reaction 5 MoF6(g) + 13 SiH3CH3(g) → Mo5Si3(s) + 10 SiF3CH3(g) + 39/2 H2(g) + 3 CH3(g) by CCSD(T) with measured sublimation enthalpies and rev-vdW-DF2's formation energy of the solid => reaction enthalpy at 298 K -46.27 eV